Calculated properties

| crystal | space group | system | method | remark | isotropic part of the zinc-67 hyperfine coupling [MHz] | ⁶⁷Zn anisotropic hyperfine constant b (A∥ = a + 2b) [MHz] |
|---|---|---|---|---|---|---|
| IGZO | P2/m | Hᵢ-V_Ga, Ga and Zn ordered in rows, charge -1, spin 1/2, about C1 symmetry, nucleus: Zn with 4 O at 1.96 to 2.00 Å, 2.0 Å from the atom with the most spin | PBEsol on HSE06 geometries | this charge is never the stable one; the isotropic part lacks core polarization | -13.6 | -2.74 |
| zinc oxide | - | Ni_Zn, charge +1, spin 3/2, about C3v symmetry, nucleus: Zn with 4 O at 1.95 to 2.04 Å, 3.22 Å from the atom with the most spin, mean of 3 alike | HSE06 | the isotropic part lacks core polarization | -0.85 | 0.20 |